Simulation summary

r2SCAN+SOC gives a neutral vacancy on the Te sublattice (VTe) in Sc5Ga2Te (space group Fmmm) (supercell size: 32 atoms, reference: pure elements) (remark: doubtful: it includes the strain energy of another functional's geometry) an E_form of 4.05 eV. r2SCAN+rVV10 gives a neutral S antisite on the As site (SAs) in gersdorffite-P213 (NiAsS) (supercell size: 24 atoms, reference: pure elements) an E_form of 0.20 eV. optB88-vdW gives a neutral S vacancy in a sheet of InGa3Se3S (48-atom cell, from the pure elements) (remark: doubtful: it includes the strain energy of another functional's geometry) an E_form of 3.09 eV. DFT-r2SCAN predicts that a neutral Cr interstitial in CrAlSe3 (space group Cmc21) (30-atom cell, from the pure elements) (remark: doubtful: it includes the strain energy of another functional's geometry) has an E_form of 0.68 eV. DFT-PBEsol gives a neutral vacancy on the Si sublattice (VSi) in Sc2Co2Si (space group P-1) (supercell size: 30 atoms, reference: pure elements) an E_form of 3.80 eV. DFT-PBEsol predicts that a neutral vacancy on the Si sublattice (VSi) (site 7 of 11) in ordered Ge0.0625Si0.9375 (space group Pmm2) (Ge-rich case, periodic cell with 32 atoms) has an E_form of 3.43 eV. DFT-PBEsol gives a neutral N interstitial in Ir2NiCu2Al3 (space group Cmm2) (32-atom cell, from the pure elements) an E_form of 1.22 eV. DFT-r2SCAN predicts that a neutral S vacancy (site 2 of 8) in MgHg4Zn3S8 (space group P3m1) (48-atom cell, from the pure elements) has an E_form of 2.74 eV. r2SCAN+rVV10 gives a neutral vacancy on the Ge sublattice (VGe) (site 1 of 9) in Ge9Si5 (space group Cm) (Si-rich case, periodic cell with 42 atoms) (remark: doubtful: it includes the strain energy of another functional's geometry) an E_form of 3.19 eV. DFT-PBEsol predicts that a neutral N vacancy (site 3 of 3) in Nb4WCr3N4 (space group Amm2) (24-atom cell, from the pure elements) has an E_form of 2.82 eV. SevenNet-l3i5 (machine-learned potential) gives a neutral vacancy on the Sc sublattice (VSc) in Sc6Sn2O (space group Fm-3m) (supercell size: 36 atoms, reference: pure elements) an E_form of 1.04 eV. DFT-r2SCAN gives a neutral Mn antisite on the Fe site (MnFe) in MnFeSi2 (space group P4/mmm) (supercell size: 32 atoms, reference: pure elements) (remark: doubtful: the cells may be in different spin or electronic states, so their differences needn't come from the stated change) an E_form of -0.15 eV. vdW-DF3-opt2 predicts that a neutral C vacancy (next to 3 Hf and 3 Nb) in Hf2TaNb3C6 (space group P-3m1) (48-atom cell, from the pure elements) (remark: doubtful: it includes the strain energy of another functional's geometry) has an E_form of 1.07 eV. DFT-r2SCAN gives a neutral vacancy on the Ag sublattice (VAg) (next to 4 Ag, 5 Hf and 1 Pd) in Hf2PdAg3 (space group P4mm) (supercell size: 24 atoms, reference: pure elements) an E_form of 1.41 eV. DFT-r2SCAN gives a neutral vacancy on the Al sublattice (VAl) (site 2 of 3) in In3GaAl3As7 (space group Imm2) (supercell size: 28 atoms, reference: pure elements) (remark: doubtful: it includes the strain energy of another functional's geometry) an E_form of 4.31 eV. DFT-r2SCAN gives a neutral Ru vacancy in Hf3Ru2Ir (space group P4/mmm) (24-atom cell, from the pure elements) an E_form of 2.12 eV.